crystal	symmetry	case	theory	N(E) within ~0.4 eV of EF [states/eV per atom]
tetragonal Pt3AuZn2	#123	neutral Pt vacancy defect (Vac_Pt) (next to 4 Pt and 8 Zn), 24-atom cell	r²SCAN	0.312
TiW3N4	Imm2	neutral N interstitial, 32-atom cell	r²SCAN	0.336
orthorhombic Ga5As3Te3	#25	-	HSE	0.015
tetragonal Ti5Te4	#87	Ga substituting for Ti (Ga_Ti) (12-fold site), 1 in 15	GGA-PBEsol	0.765